an unsupported (111) nanosheet comprising 5 cationic layers of orthorhombic Pca21-Hf0.5Zr0.5O2 (polar axis c, Hf and Zr in alternate planes, with 1 × (O replaced by N on the positive face and H⁺ added on the negative face) per 45 Å² cell) was studied in one-shot HSE06 on r²SCAN+rVV10 orbitals and geometries (remark: not checked against measurements), where its reaction energy per pair of surface charges added to the bare film, consuming NH3 and releasing H2O (negative = favorable) equals 0.531 eV.
Within PBEsol, Ti randomly substituted for Rh in rhodium (Rh) in Fm-3m, no. 225 (c = 2.9/100 per lattice site) is found to have a minimum interatomic distance r_min for Ti-Ti pairs of 2.86 Å, a minimum Ti–Rh nearest-neighbor distance of 2.57 Å and a minimum interatomic distance r_min for Rh-Rh pairs of 2.61 Å.
Within optB88-vdW on rev-vdW-DF2 geometries, an ordered monolayer of the carboxylic acid C11H5F17O2 (R-COOH → RCOO* + ½ H2, R = 1H,1H,2H,2H-perfluorodecyl) on bare RuAl(110) (3.19 molecules per nm², 2 per cell) (remark: not checked against measurements; r2SCAN+rVV10's magnetism here may be an artefact) is found to have a reaction energy per molecule relative to the uncoated surface and gas-phase molecules (negative = favorable) of -2.46 eV.
The reaction NH3(g) → NH2* + H* (dissociative adsorption; NH2 goes to the In atom and H to the N atom) at two bonded surface atoms (bare In and bare N) on clean GaN(10-10) (1.32 nm² cell) was studied in RPBE//r²SCAN+rVV10 (remark: r2SCAN+rVV10 missed its lab check on barriers), where its ΔE‡ (from the adsorbed state) equals 0.80 eV, its transition-state energy relative to the separated reactants equals -0.31 eV and its reverse barrier equals 1.22 eV.
a single Os adatom on monolayer 1T-HfS2 was studied in rev-vdW-DF2 (remark: the same calculation in r2SCAN+rVV10 missed its lab check on metal adatoms), where its atomic adsorption energy with respect to the isolated atom (negative means binding) equals -5.228 eV.
A C atom (in C4H10Al; bonded to 3 H and C; C-C 1.55 Å) of reacted AlEt3 (split into C4H10Al (on Al and N) and C2H5 (on Al)) on bare AlN(10-10) (coverage 1.08 per nm²) was studied in HSE06 ΔSCF on r²SCAN+rVV10 geometries (remark: not checked against measurements; other products may be lower), where its C 1s core-level shift with respect to C bound to 3 H and one C in gas-phase triethylaluminum equals -0.40 eV.
Within r²SCAN+rVV10//rev-vdW-DF2, the reaction Mo(CH2CHCH2)Cp(CO)2* → Mo(CH2CHCH2)Cp(CO)* + CO* on Mo(111) (remark: the same calculation in rev-vdW-DF2 missed its lab check) is found to have an activation barrier relative to the adsorbed reactant of 0.46 eV and an apparent activation barrier, referenced to the gas-phase reactant of -5.04 eV.
Within PBEsol ΔSCF on r²SCAN+rVV10 geometries, an O atom (bonded to O, and to W of the surface) of intact adsorbed O2 on bare W(110) (coverage 0.88 per nm²) (remark: not checked against measurements; at best metastable, as a reacted form is lower) is found to have a work-function-corrected O 1s binding energy shift vs. O with 2 bonded H neighbours in H2O vapour (Φ of the adsorbate-free surface added) of -2.19 eV.
N on O's site next to N on O's site in monoclinic HfO2 in P21/c (on the O site with 3 Hf neighbours at a mean 2.08 Å and the O site with 3 Hf neighbours at a mean 2.08 Å, net spin 1 μB at charge +3 and 2 μB at charge +2, in a metastable form at charge +2) was studied in r2SCAN (remark: it has rearranged away from the named sites; the host also self-traps holes; such energies were too low in their lab check), where its vertical luminescence energy for valence-band hole capture, initial defect charge +2 equals 0.24 eV and its vertical excitation energy from the VBM to the defect level, initial charge state +3 equals 2.89 eV.
Within HISS, an O vacancy adjacent to a substitutional C impurity at the Si site in alpha-quartz silica in P3_221, no. 154 (overall spin moment 0 μB when the defect charge is +2, 1 μB when it is +1, metastable arrangement when it is +2) (remark: one charge is never the lowest (negative U); such values missed their lab check) is found to have a vertical optical emission energy, conduction band to defect, charge +2 before capture of 2.12 eV, a vertical defect-to-conduction-band transition energy, initial charge +1 of 7.60 eV, a vertical luminescence energy for valence-band hole capture, initial defect charge +1 of 1.37 eV and a vertical excitation energy from the VBM to the defect level, initial charge state +2 of 6.86 eV.
Within HSE06 on r²SCAN geometries, a Ga atom (bonded to 4 O; 3.04 Å from the defect) at interstitial H (charge -1; as H on metal; nearest metals Zn at 1.6 Å, Zn at 1.7 Å, Ga at 2.5 Å, Zn at 2.5 Å and Ga at 3.0 Å) in non-crystalline In–Ga–Zn oxide with [In]:[Ga]:[Zn] = 2:1:3 (remark: such values missed their lab check; a learned potential made the glass; usually not the lowest form at this charge) is found to have a ⁷¹Ga QCC (C_Q) of 20.4 MHz.
hydrolytic cleavage of the cadmium–sulfur bond of the CdS model compound Cd(OH)(H2O)2-SH by H2O in an aqueous medium (3 extra explicit H2O, pure water, hydrolysis reaction) was studied in PBE0-D3(BJ)/SMD//B3LYP-D4 (remark: this method missed its lab check; the change with temperature is unreliable; the metal has fewer neighbors than in many solids, so may react far more easily than its film; the metal may hold too few waters; ωB97M-V's barriers on metals are below measured ones), where its base-10 logarithm of the per-bond Eyring rate (s⁻¹) in neat water at 80 °C equals 2.7 and its base-10 logarithm of the per-bond Eyring rate (s⁻¹) in neat water at 160 °C equals 2.9.
A vacancy of O in θ-Al2O3 in C2/m (on the O site with 3 Al neighbours at a mean 1.83 Å, net spin 1 μB at charge +1 and 0 μB at charge 0, in a metastable form at charge 0) was studied in HISS (remark: one charge is never the lowest (negative U); such values missed their lab check), where its full width at half maximum of the emission band at 0 K for electron capture at charge +1 equals 0.71 eV and its emission FWHM at 0 K for hole capture in charge state 0 equals 0.77 eV.
Within r²SCAN+rVV10, a free-standing (001) film of 6 cation layers cut from antipolar orthorhombic (Pbca) ZrO2 (indexed on a 10.1 × 5.3 × 5.1 Å cell, at -1.5% biaxial strain, bare) (remark: not checked against measurements; it may have no barrier to the lower form; only metastable) is found to have a surface energy σ (mean of both faces, relative to the equally strained crystal) of 2.0 J/m², an energy above the unstrained bulk P21/c phase of 589.3 meV per cation, an excess energy over the most stable geometry identified for the same slab of 48 meV per cation and an absolute vacuum-level difference between the two surfaces of 0.00 eV.
Within transition-state theory on RPBE, a hafnium adatom on silver (111) (remark: the same calculation in r2SCAN+rVV10 missed its lab check on barriers; functionals disagree on its spin; the prefactor is assumed, and may be tenfold off; only a scale, as the barrier is under 3 kT) is found to have a hopping rate per path in the easiest direction at 25 °C of 1.9e+12 s⁻¹, a hopping rate per path in the easiest direction at 100 °C of 3e+12 s⁻¹, a hopping rate per path in the easiest direction at 250 °C of 5.5e+12 s⁻¹ and a hopping rate per path in the easiest direction at 400 °C of 8.2e+12 s⁻¹.
Within r²SCAN+rVV10, isolated Ta_ad on Cu(110) (biaxial tension, ε = 3%) (remark: the adatom is metastable, as it's lower once it enters or rearranges the surface) is found to have an energy change on swapping places with a surface atom of -1.005 eV.
Ga diffusion via vacancies in diniobium nitride (Nb2N) in P-31m, no. 162 (substitutional on the Nb site, paired with V_Nb) was studied in r2SCAN (remark: not checked against measurements), where its solute–vacancy binding energy (positive = attractive) equals 0.47 eV.
Within HSE06 on r²SCAN geometries (VASP), interstitial lithium at a coherent (111) twin boundary in indium phosphide (InP) in F-43m, no. 216 (rotation-related twin domains, q = +1, E − E_bulk, with E_bulk at its most stable bulk site on the polar boundary's lower-energy side) (remark: not checked against measurements; uncertain by about 0.005 eV from the potential step across the fault) is found to have a relative energy of the site coordinated by 4 P, 3.0 Å from the fault centre towards the anion-terminated face of 0.007 eV and a site energy E_site for a position adjacent to 4 P and offset 3.9 Å from the middle of the fault toward the cation-polar face of -0.004 eV.
the elementary step Si3H8* → SiH3SiHSiH3* + H* on RuSi(110) (CsCl structure, Ru/Si termination) precovered with 7.2 Cl nm⁻² (cell cross-section 0.97 nm^2) was studied in harmonic transition-state theory on RPBE//rev-vdW-DF2 (remark: the surface itself rearranges; the layer rearranges into a higher form than its reference, and a lower one may exist; an adsorbate has partly split; an adsorbed state may be short-lived; the barrier may be too high, as the path starts above the reactants' lowest state), where its log10 of the reverse rate coefficient in s⁻¹ per surface site at 300 °C, for unit coverages of the reacting species equals 5.1.
Fe diffusion via vacancies in IrAl in Pm-3m, no. 221 (substitutional on the Al site, paired with V_Al) was studied in optB86b-vdW on r²SCAN geometries (remark: not checked against measurements), where its solute–vacancy binding energy (positive = attractive) equals -0.08 eV.
Within harmonic transition-state theory on optB88-vdW//rev-vdW-DF2, the reaction AlCl3* + CuCl* → AlCl4* + Cu* on Al/Cu-terminated η2-CuAl(001) (axes b < c < a) (remark: the same calculation in rev-vdW-DF2 missed its lab check on barriers; only an estimate, as no saddle converged; further bonds break past the saddle) is found to have a log10 k_fwd (s⁻¹ per site, unit coverages) at 200 °C of 6.5, a log10 k_fwd (s⁻¹ per site, unit coverages) at 300 °C of 7.6, a log10 k_fwd (s⁻¹ per site, unit coverages) at 400 °C of 8.3 and a log10 of the reverse rate coefficient in s⁻¹ per surface site at 300 °C, for unit coverages of the reacting species of 12.2.
Within r2SCAN, an O atom (bonded to 2 Ga and 2 Zn at 1.88 to 2.09 Å) in non-crystalline InGaZnO4 formed by cooling at 3 kelvin per picosecond (defect-free, melt-quenched sample 6) (remark: such values missed their lab check; a learned potential made the glass) is found to have a nuclear quadrupole coupling constant C_Q of ¹⁷O of 1.76 MHz and an EFG tensor asymmetry of 0.78.
the pre-reaction complex of the gas-phase protolysis GaF3 + CH3SH → Ga(CH3S)F2 + HF (spin multiplicity 1) was studied in r²SCAN-D4//ωB97X-D3(BJ) (remark: not checked against measurements), where its ΔH(298 K) relative to separated reactants equals -116.1 kJ mol⁻¹.
An O atom (bonded to 4 In; 2.96 Å from the defect) at interstitial H (charge +1; as a hydroxyl; nearest metals In at 2.6 Å, In at 2.6 Å, In at 2.6 Å, In at 2.7 Å and In at 2.8 Å) in a-In2O3 was studied in LAK on r²SCAN geometries (remark: such values missed their lab check; a learned potential made the glass), where its nuclear quadrupole coupling constant C_Q of ¹⁷O equals 2.13 MHz.
Within transition-state theory on r²SCAN+rVV10, a single Ti adatom on Au(111) (remark: this method missed its lab check on barriers; the adatom is metastable, as it's lower once it enters or rearranges the surface; only a scale, as the barrier is under 3 kT) is found to have a hopping rate per path in the easiest direction at 25 °C of 1e+12 s⁻¹, a hopping rate per path in the easiest direction at 100 °C of 1.2e+12 s⁻¹, a hopping rate per path in the easiest direction at 250 °C of 1.6e+12 s⁻¹ and a hopping rate per path in the easiest direction at 400 °C of 1.8e+12 s⁻¹.
Within r²SCAN+rVV10, the ligand transfer F* + SiHCl(CH3)2 → Cl* + SiHF(CH3)2, which hands Cl to a top Al atom (originally bonded to 4 F and 2 O) on a-AlOF (1.39 nm^2 surface supercell) (remark: not checked against measurements; one site of one small amorphous model; the starting site has a lower form) is found to have a ΔE of the deepest bound state found vs. the separated reactants of -1.45 eV and a reaction energy from the strongest-bound state located to the separated products of 1.39 eV.
An O atom (of a hydroxyl; neighbours In at 2.21 Å (which has 6 O), In at 2.23 Å (6 O), In at 2.29 Å (6 O); H at 0.972 Å; 0.97 Å from the defect) at interstitial H (charge +1; as a hydroxyl; nearest metals In at 2.6 Å, In at 2.6 Å, In at 2.6 Å, Ga at 2.7 Å and In at 2.8 Å) in non-crystalline In–Ga–Zn oxide with [In]:[Ga]:[Zn] = 3:1:1 (broadening of 1 eV, energy axis shifted so the ZnO peak matches experiment) was studied in r²SCAN with a full core hole (remark: such values missed their lab check; a learned potential made the glass; includes a lasting rearrangement of the glass), where its O K-edge onset energy (σ = 0.25 Mb) equals 533.64 eV, its normalized first moment of the O K-edge XAS spectrum over 528–548 eV equals 539.04 eV, its O K-edge XANES peak energy (peak 1 of 2) equals 535.9 eV and its O K-edge absorption peak energy (2nd of 2 peaks) equals 540.6 eV.
Within PBEsol ΔSCF on r²SCAN+rVV10 geometries, an F atom (bonded to Mo, and to Ti of the surface; F-Mo 2.06 Å, F-surface Ti 2.07 Å) of intact adsorbed MoF6 on hydroxyl-covered anatase TiO2(001) with a terminal OH density of 4.7 × 10¹⁴ cm⁻² (areal coverage of 0.78 per square nanometer) (remark: its lab check passed, but had no case like this; the real surface's full reconstruction is left out; at best metastable, as a reacted form is lower) is found to have a F 1s core ionization energy (relative to the vacuum level of the surface with no adsorbate, calibrated using one experimental peak) of 690.50 eV.
Within TASK on r²SCAN geometries, bulk BP (F-43m) in which Ge substitutes for 3.12% of the B (N_Ge = 1.3×10²¹ cm⁻³) (non-SOC calculation, ordered array of neutral impurities, host at its undoped r2SCAN lattice constants) (remark: the same calculation in HSE06 missed its lab check) is found to have a calculated change in the gap between the host-like VBM and CBM on doping of -0.102 eV.
The etch step Br2(g) → 2 Br (each on 1 Si), with the surface's Si-Si and Si-Si and Si-Si parted, and Si-Si formed (Br2 breaking its Br-Br bond) on Si(111)-(2×2) adatom and rest-atom structure, clean (1.54 nm^2 surface supercell) was studied in RPBE//r²SCAN+rVV10 (remark: not checked against measurements), where its reaction energy from the separated reactants to the product equals -2.38 eV.
Within CCSD(T)//ωB97X-D3(BJ), the gas-phase dissociative electron attachment e⁻ + SeCl(NHtBu) → SeCl⁻ + NHtBu (remark: not checked against measurements) is found to have a thermochemical threshold at 0 K of 0.14 eV.
La,Y-codoped polar orthorhombic (Pca2_1) HfO2 with La on 3.12% and Y on 3.12% of the cation sites and compensating vacancies on 1.56% of the O sites (σ = 0, Hf30LaYO63 SQS (one configuration), homogeneous P reversal through Pbcm, O anions traversing the metal planes) was studied in HSE06 on r²SCAN+rVV10 geometries, where its calculated energy gap (at the transition state) equals 5.0 eV.